| crystal | space group | theory | CBM effective mass [m0] |
|---|---|---|---|
| ordered In0.5Ga0.5Se0.5S0.5 | P3m1 | r2SCAN+rVV10 | 0.18 |
| ordered Sr0.5Ca0.5AgBr3 | R3 | r2SCAN+rVV10 | 0.36 |
| Li2Ni2PtO6 | C2/m | r2SCAN+U | 1.60 |
| ScTl2LiF6 | Fm-3m | DFT (r2SCAN) | 0.46 |
| ZrCs2As2O6 | P-3m1 | DFT (r2SCAN) | 1.30 |
| BiSrNaCl6 | P-31c | r2SCAN+rVV10 | 3.60 |
| Hg3As2O8 | P2_1/c | DFT (r2SCAN) | 0.39 |
| Ba2SeCl2 | P-3m1 | r2SCAN+rVV10 | 0.66 |